* CdAlAsTe (R3m): HSE12 calculated VBM–CBM gap 1.39 eV
* Hg2Pb3SSe4 (R3m): HSE06 volume per atom 34.2 A^3/atom